Compound & Case & Functional & Remark & Result \\
\hline
surface-hydroxylated (0001) α-Al$_2$O$_3$ (areal density of bridging OH = 15.3 nm⁻²) & C atom (in a molecule with no bond to the surface; bonded to H and 2 C; one of 5 alike) of intact adsorbed SiPh(OMe)3, θ = 0.73 nm⁻² & r2SCAN+rVV10 & - & C-H bond distance 1.09 angstrom; minimum bond distance r$_{min}$(C–C) 1.39 angstrom; largest bond length d(C–C) 1.40 angstrom; vertical distance above the highest heavy atom of the adsorbate-free surface 3.2 angstrom \\
am-SiO$_2$ with a surface F concentration of 4.1 at./nm² & C atom (bonded to 3 H and C; one of 4 alike) of intact adsorbed Hf(NEtMe)4, θ = 0.69 nm⁻² & r2SCAN+rVV10 & one small patch, and a learned potential made the glass; the surface is metastable, as it has a lower form & C-H bond distance 1.09 angstrom; d(C–C) 1.53 angstrom; vertical distance above the highest heavy atom of the adsorbate-free surface 5.4 angstrom \\
amorphous InGaZnO4 with 6.9 OH per nm² & C atom (in C8H20N2OTa; bonded to 3 H and C; one of 5 alike) of the adsorbed product of the step O-Ta(NtBu)(NEt2)2* + H2O → O-Ta(NtBu)(NEt2)(OH)* + HNEt2 (earlier: Ta(NtBu)(NEt2)3 binds at O-H and loses NEt2 as HNEt2), coverage 0.86 per nm² & r2SCAN+rVV10 & one small patch, and a learned potential made the glass; the surface is metastable, as it has a lower form; the product may have lower forms & C-H bond distance 1.09 angstrom; d(C–C) 1.53 angstrom; vertical distance above the highest heavy atom of the adsorbate-free surface 3.1 angstrom \\
clean (10-10) surface of GaN & C atom (bonded to H and 2 C, and to Ga of the surface; one of 2 alike) of intact adsorbed MgCp2, θ = 1.01 nm⁻² & r2SCAN+rVV10 & partly dissociated, with a bond stretched by over 18% & C-H bond distance 1.10 angstrom; minimum bond distance r$_{min}$(C–C) 1.43 angstrom; largest bond length d(C–C) 1.44 angstrom; interatomic distance of the C-Ga bond (adsorbate to substrate) 2.21 angstrom; vertical distance above the highest heavy atom of the adsorbate-free surface 1.9 angstrom \\
clean Ge(100)-p(2×2) surface with asymmetric dimers & C atom (in C4H12NSi; bonded to 3 H and C; one of 2 alike) of the adsorbed product of the step SiH2(NEt2)2 → SiH2(NEt2)* + NEt2*, θ = 0.78 nm⁻² & r2SCAN+rVV10 & the product may have lower forms & C-H bond distance 1.09 angstrom; d(C–C) 1.53 angstrom; vertical distance above the highest heavy atom of the adsorbate-free surface 2.0 angstrom \\
p(2×2)-O/Ir(111) (0.25 ML, fcc hollow) & C atom (bonded to 3 H and Al) of intact adsorbed AlMeCl2, θ = 0.98 nm⁻² & r2SCAN+rVV10 & at best metastable, as a reacted form is lower & C-H bond distance 1.09 angstrom; C-Al bond distance 1.93 angstrom; vertical distance above the highest heavy atom of the adsorbate-free surface 3.0 angstrom \\
amorphous HfO2 with 6.7 F per nm² & C atom (in CHO2; bonded to H and 2 O) of reacted HCOOH (split into CHO2 (on Hf) and H (on O)), coverage 0.84 per nm² & r2SCAN+rVV10 & one small patch, and a learned potential made the glass; the surface is metastable, as it has a lower form; other products may be lower & C-H bond distance 1.10 angstrom; d$_{min}$(C–O) 1.25 angstrom; max. C-O bond distance 1.27 angstrom; vertical distance above the highest heavy atom of the adsorbate-free surface -1.3 angstrom \\
NH$_2$/H-terminated AlN(10-10) (one NH$_2$ on each top-layer Al, one H on each top-layer N) & C atom (in C5H7O2, which has no bond to the surface; bonded to 3 H and C; one of 2 alike) of reacted acetylacetone (enol) (split into C5H7O2 (with no bond to the surface) and H (on N)), θ = 1.08 nm⁻² & r2SCAN+rVV10 & other products may be lower & C-H bond distance 1.09 angstrom; d(C–C) 1.51 angstrom; vertical distance above the highest heavy atom of the adsorbate-free surface 2.8 angstrom \\
anatase TiO$_2$(001) hydroxylated to 4.7 terminal OH groups/nm² & C atom (bonded to H, C and N; one of 2 alike) of intact adsorbed 1,3-dimethylimidazol-2-ylidene, θ = 0.78 nm⁻² & r2SCAN+rVV10 & the real surface's full reconstruction is left out; at best metastable, as a reacted form is lower & C-H bond distance 1.08 angstrom; d(C–C) 1.35 angstrom; C-N bond distance 1.37 angstrom; vertical distance above the highest heavy atom of the adsorbate-free surface 3.0 angstrom \\
clean (111) surface of copper & C atom (bonded to 3 H and C; one of 6 alike) of intact adsorbed SiH2(NHtBu)2, θ = 0.67 nm⁻² & r2SCAN+rVV10 & - & C-H bond distance 1.09 angstrom; d(C–C) 1.53 angstrom; vertical distance above the highest heavy atom of the adsorbate-free surface 5.5 angstrom \\